Simulation summary

Task: estimate the OFR2 result for Bi₄TiHf₃ (Pmmn, orthorhombic).
Answer: electronic DOS in a window of about ±0.4 eV centered on the Fermi energy 0.792 states/eV per atom

Q: What does mBEEF give for the Mo_Mn defect in Pt₃MnY₂Si₄ (P4̄m2, tetragonal) (1 in every 4 substituted)?
A: The electronic DOS in a window of about ±0.4 eV centered on the Fermi energy is 0.373 states/eV per atom, the spin polarization near E_F is -1.50 %, the total spin moment m_s of the cell is 10.28 Bohr magnetons and the maximum site-projected spin moment is 3.706 Bohr magnetons.